Computed values

r2SCAN+U gives triclinic Al9CrO12(BO3)2 (No. 1) a theoretical energy band gap of 3.98 eV.
r2SCAN gives delafossite copper(I) aluminate (No. 166) a temperature derivative of the valence band maximum energy at 300 K without thermal expansion of 0.00 meV/K, a fixed-lattice zero-point renormalisation of the valence band edge of 134 meV and a VB edge energy shift ΔEv at 300 K excluding lattice expansion of 132 meV.
HSE06 gives Zn 2p3/2 core electrons in monoclinic Mg3ZnO4 (No. 8) an EB measured from E_VBM of 1016.14 eV.
r2SCAN+rVV10 gives monoclinic rubidium tetrachloroaurate(III) (RbAuCl4) (No. 15) an average frequency weighted by the Rb partial VDOS of 68 cm^-1, an average frequency weighted by the Au partial VDOS of 115 cm^-1 and an average frequency weighted by the Cl partial VDOS of 181 cm^-1.
r2SCAN predicts that SrPuO4 (C2/m) has a √⟨u_a²⟩ of O at 298 K of 0.082 Å, an rms displacement of O along the b axis at 298 K of 0.091 Å and an rms thermal displacement of O atoms parallel to c at 298 K of 0.079 Å.
r2SCAN+U and HSE06 predicts that tetragonal gadolinium chromate(V) (GdCrO4) (No. 98) has a maximum thickness-shear-mode (TSM) coupling coefficient k² of 0.2 %, a maximum clamped-film piezoelectric constant e31,f of 0.17 C/m2 and an energy harvesting figure of merit in the optimum orientation of 0.28 GPa.
PBEsol + SOC gives NiPtSi2 (P21/m) a Fermi velocity vF (rms) of 0.50 ×10⁶ m/s, an ω_log of 19 meV, a root-mean-square phonon energy ħω_2 weighted by electron–phonon coupling of 25 meV, a λ⟨ω²⟩ of 250 meV², a phonon energy at which the cumulative electron-phonon coupling λ(ω) reaches half its total of 18 meV and a maximum phonon energy of 53 meV.
r2SCAN predicts that rhombohedral AgCuF6 (No. 148) (at 600 K) has a phonon thermal conductivity along the a axis of 3.8 W m-1 K-1, a b-axis lattice thermal conductivity of 3.8 W m-1 K-1 and a c-axis lattice thermal conductivity of 5.5 W m-1 K-1.
r2SCAN gives hexagonal SrCo2Al9 (No. 191) a pressure coefficient of the highest-frequency mode of 7.9 cm-1/GPa, a mode Grüneisen parameter of the highest-frequency phonon of 1.52, a lowest mode gamma of vibrations at 50 cm-1 or higher of 0.54 and a B0 of 91 GPa.
r2SCAN+U gives rhombohedral MgCoFe4O8 (No. 160) a F_vib(50 K) of 68 meV per atom, a F_vib(100 K) of 67 meV per atom, a F_vib(200 K) of 60 meV per atom, a F_vib(298 K) of 46 meV per atom, a F_vib(600 K) of -32 meV per atom and a F_vib(1000 K) of -191 meV per atom.
r2SCAN gives Ag2CdSiSe2S2 (C2) an energy above the convex hull of 33 meV per atom, a crystal binding energy relative to isolated atoms of 3.30 eV per atom and a theoretical density of 5.03 g/cc.
r2SCAN predicts that cubic Ba2PrSbO6 (No. 225) has a cell volume per atom of 16.1 Å³ per atom.